Formula; Symmetry; Functional; Bulk modulus [GPa]
YbCuZn2; No. 63; DFT-r2SCAN; 73
Ba5La3Zn3TaO15; No. 186; DFT-r2SCAN; 100
Rb5AlO4; P21/c; DFT-r2SCAN; 23
GaSbS4; No. 82; r²SCAN+rVV10; 21
LiRhGeO4; Imma; DFT-r2SCAN; 147
Bi2FeGaO6; No. 7; r²SCAN+U; 113
ordered AgTe0.5S0.5; No. 36; r²SCAN+rVV10; 50
Sb2Te2S; R3m; r²SCAN+rVV10; 32